Calculated properties

AFQMC on the volume (against r2SCAN+rVV10) gives zinc-blende beryllium selenide (F4̄3m) a volume correction ΔV/V from AFQMC of -0.6 %.